Simulation summary

Within PBE0-D3(BJ)//ωB97X-D3(BJ), the gas-phase dissociative electron attachment e⁻ + SnH2Me → SnH2⁻ + CH3 (remark: not checked against measurements) is found to have a thermodynamic threshold energy at 0 K of 0.53 eV. the gas-phase dissociative electron attachment e⁻ + Ru(allyl)Br(CO)3 → Ru(allyl)(CO)3 + Br⁻ was studied in B2GP-PLYP-D3(BJ)//ωB97X-D3(BJ) (remark: not checked against measurements), where its thermodynamic threshold energy at 0 K equals -0.21 eV. Within r2SCAN-D4//ωB97X-D3(BJ), the gas-phase dissociative ionization e⁻ + AlH2Ph → AlHPh⁺ + H + 2 e⁻ (remark: not checked against measurements) is found to have a thermodynamic threshold energy at 0 K of 10.04 eV. the gas-phase dissociative electron attachment e⁻ + AlEtCl → AlCl⁻ + C2H5 was studied in CCSD(T)//ωB97X-D3(BJ) (remark: not checked against measurements), where its thermodynamic threshold energy at 0 K equals 1.06 eV. the gas-phase ion-pair formation e⁻ + SiF2 → SiF⁺ + F⁻ + e⁻ was studied in r2SCAN-D4//ωB97X-D3(BJ) (remark: not checked against measurements), where its thermodynamic threshold energy at 0 K equals 10.80 eV. the polar dissociation of an isolated HfCl2 molecule to HfCl⁺ and Cl⁻ by electron impact was studied in ωB97M-V//ωB97X-D3(BJ) (remark: not checked against measurements; spin-contaminated), where its thermodynamic threshold energy at 0 K equals 8.66 eV. the O-loss channel forming MoCl4⁻ in DEA to gaseous MoOCl4 was studied in PBE0-D3(BJ)//ωB97X-D3(BJ) (remark: not checked against measurements), where its thermodynamic threshold energy at 0 K equals 1.75 eV. Within PBE0-D3(BJ)//ωB97X-D3(BJ), the gas-phase dissociative ionization e⁻ + TaO2Br → TaOBr + O⁺ + 2 e⁻ (remark: not checked against measurements; a ground state's spin is unsure) is found to have a thermodynamic threshold energy at 0 K of 20.61 eV. the gas-phase dissociative ionization e⁻ + ZrEtCl2 → ZrCl2 + C2H5⁺ + 2 e⁻ was studied in B2GP-PLYP-D3(BJ)//ωB97X-D3(BJ) (remark: not checked against measurements), where its thermodynamic threshold energy at 0 K equals 11.07 eV. Within CCSD(T)//ωB97X-D3(BJ), dissociative electron ionisation of an isolated MoOS molecule giving neutral MoO, S⁺ and 2 outgoing electrons (remark: not checked against measurements; some of this molecule's thresholds have a large triples correction) is found to have a thermodynamic threshold energy at 0 K of 15.06 eV. the gas-phase dissociative ionization e⁻ + WF6(NHMe2) → WF6 + HNMe2⁺ + 2 e⁻ was studied in PBE0-D3(BJ)//ωB97X-D3(BJ) (remark: not checked against measurements), where its thermodynamic threshold energy at 0 K equals 8.66 eV. Within ωB97M-V//ωB97X-D3(BJ), the gas-phase dissociative electron attachment e⁻ + RuO2(OH) → RuO(OH)⁻ + O (remark: not checked against measurements; a ground state's spin is unsure) is found to have a thermodynamic threshold energy at 0 K of 2.82 eV. the Cl-loss channel forming RuOCl⁻ in DEA to gaseous RuOCl2 was studied in PBE0-D3(BJ)//ωB97X-D3(BJ) (remark: not checked against measurements; a ground state's spin is unsure), where its thermodynamic threshold energy at 0 K equals 1.02 eV. Within r2SCAN-D4//ωB97X-D3(BJ), the gas-phase dissociative electron attachment e⁻ + Rh(Me-amd) → Rh + Me-amd⁻ (Me-amd: N,N'-dimethylacetamidinato) (remark: not checked against measurements; a ground state's spin is unsure; an atom's spin-orbit lowering may be too small) is found to have a thermodynamic threshold energy at 0 K of 1.25 eV. the gas-phase dissociative ionization e⁻ + SnMeBr → SnMe + Br⁺ + 2 e⁻ was studied in CCSD(T)//ωB97X-D3(BJ) (remark: not checked against measurements), where its thermodynamic threshold energy at 0 K equals 15.08 eV. Within PBE0-D3(BJ)//ωB97X-D3(BJ), the gas-phase dissociative electron attachment e⁻ + MoCl3(NCMe)2 → MoCl3(NCMe)⁻ + MeCN (NCMe: acetonitrile) (remark: not checked against measurements) is found to have a thermodynamic threshold energy at 0 K of -1.12 eV. Within r2SCAN-D4//ωB97X-D3(BJ), the process e⁻ + CH2(SiCl3)2 → SiCl3CH2⁻ + SiCl3 (DEA, gas phase) (parent molecule: bis(trichlorosilyl)methane) (remark: not checked against measurements) is found to have a thermodynamic threshold energy at 0 K of 1.59 eV. Within r2SCAN-D4//ωB97X-D3(BJ), the NH + C⁻ channel of DEA to gaseous HNC (parent molecule: hydrogen isocyanide) (remark: not checked against measurements) is found to have a thermodynamic threshold energy at 0 K of 7.36 eV. the gas-phase dissociative ionization e⁻ + SnMe2(OH) → SnMe(OH) + CH3⁺ + 2 e⁻ was studied in ωB97M-V//ωB97X-D3(BJ) (remark: not checked against measurements), where its thermodynamic threshold energy at 0 K equals 11.00 eV. Within r2SCAN-D4//ωB97X-D3(BJ), the Cl-loss channel forming HfCl2⁻ in DEA to gaseous HfCl3 (remark: not checked against measurements) is found to have a thermodynamic threshold energy at 0 K of 4.18 eV. the gas-phase dissociative ionization e⁻ + SiH2(thf) → SiH(thf)⁺ + H + 2 e⁻ (thf: tetrahydrofuran) was studied in ωB97M-V//ωB97X-D3(BJ) (remark: not checked against measurements), where its thermodynamic threshold energy at 0 K equals 8.85 eV. Within ωB97M-V//ωB97X-D3(BJ), the gas-phase dissociative ionization e⁻ + MoO2F2 → MoOF2 + O⁺ + 2 e⁻ (remark: not checked against measurements) is found to have a thermodynamic threshold energy at 0 K of 19.85 eV. Within PBE0-D3(BJ)//ωB97X-D3(BJ), e + YH2(OH) → OH + YH2+ + 2e (dissociative ionization, gas phase) (remark: not checked against measurements) is found to have a thermodynamic threshold energy at 0 K of 11.65 eV. dissociative electron attachment to gas-phase CF3CF=CHF forming CF3CCHF⁻ + F (parent molecule: (Z)-1,2,3,3,3-pentafluoropropene) was studied in r2SCAN-D4//ωB97X-D3(BJ) (remark: not checked against measurements), where its thermodynamic threshold energy at 0 K equals 2.58 eV. the gas-phase dissociative ionization e⁻ + Si(iPr)Cl2 → Si(iPr)Cl⁺ + Cl + 2 e⁻ was studied in PBE0-D3(BJ)//ωB97X-D3(BJ) (remark: not checked against measurements), where its thermodynamic threshold energy at 0 K equals 11.57 eV. Within ωB97M-V//ωB97X-D3(BJ), the gas-phase dissociative electron attachment e⁻ + Al(acac)2 → Al(acac)⁻ + acac (acac: acetylacetonato) (remark: not checked against measurements) is found to have a thermodynamic threshold energy at 0 K of 4.01 eV. Within CCSD(T)//ωB97X-D3(BJ), the gas-phase dissociative electron attachment e⁻ + MnO2Cl → MnOCl + O⁻ (remark: not checked against measurements; some of this molecule's thresholds have a large triples correction; a ground state's spin is unsure; spin-contaminated) is found to have a thermodynamic threshold energy at 0 K of 2.76 eV. the gas-phase ion-pair formation e⁻ + RhCp(CO)(OH2) → RhCp(OH2)⁻ (as loosely held pieces) + CO⁺ + e⁻ was studied in B2GP-PLYP-D3(BJ)//ωB97X-D3(BJ) (remark: not checked against measurements), where its thermodynamic threshold energy at 0 K equals 16.10 eV. the gas-phase dissociative ionization e⁻ + ZnMe(tBu) → ZnMe⁺ + tBu + 2 e⁻ was studied in r2SCAN-D4//ωB97X-D3(BJ) (remark: not checked against measurements), where its thermodynamic threshold energy at 0 K equals 9.73 eV. Within PBE0-D3(BJ)//ωB97X-D3(BJ), the gas-phase dissociative electron attachment e⁻ + AsHPh → AsPh⁻ + H (remark: not checked against measurements) is found to have a thermodynamic threshold energy at 0 K of 1.63 eV. the gas-phase dissociative ionization e⁻ + InCpMe → InMe + Cp⁺ + 2 e⁻ was studied in B2GP-PLYP-D3(BJ)//ωB97X-D3(BJ) (remark: not checked against measurements), where its thermodynamic threshold energy at 0 K equals 9.44 eV. Within CCSD(T)//ωB97X-D3(BJ), dissociative electron ionisation of an isolated PO2F molecule giving neutral PO2, F⁺ and 2 outgoing electrons (remark: not checked against measurements) is found to have a thermodynamic threshold energy at 0 K of 22.47 eV.